zinc blende boron antimonide, Be replacing B, 1 in every 16 substituted
functional: DFT (r2SCAN)
substitution energy: -0.19 eV

NaCrSe2 (#166), (11-20) slab, 3.7 Å thick film
functional: DFT-PBEsol
work function: 4.03 eV

cubic strontium dichloride, neutral Sr vacancy, supercell of 24 atoms, under strontium-rich conditions
functional: PBE+D3(BJ)
remark: doubtful: it includes the strain energy of another functional's geometry
formation energy: 10.22 eV

titanium(IV) oxide (#62), Nb replacing Ti, 1 in every 8 substituted
functional: WC
calculated widest gap near the Fermi level: 2.711 eV
calculated gap between filled and empty levels: 0.000 eV
lab value: undoped TiO2 (phase not stated): band gap 3.2 eV (pure)

MnCoAl2, (110) film, about 8 Å thick
functional: DFT (r2SCAN)
magnetic moment: 0.94 μB per atom

Ti3MoCN (#44)
functional: DFT-PBEsol
lattice constant a: 4.132 Å
lattice constant b: 4.212 Å
lattice constant c: 8.633 Å
density: 5.870 g/cm³
mean distance to the nearest neighbour: 2.025 Å
shortest distance between two atoms: 2.013 Å

GeSb2Se4 (R3m)
functional: rev-vdW-DF2
remark: doubtful: the gap is so narrow that the bands may be inverted
electron effective mass: 0.17 electron masses

Cd4ZnTe5 (#160), (11-20) slab, 9.1 Å thick film
functional: DFT-PBEsol
calculated smallest direct gap: 1.485 eV
lab value: Cd0.8Zn0.2Te (alloy, F-43m): optical gap 1.57 eV (300 K, transmission cut-on energy, optical transmission)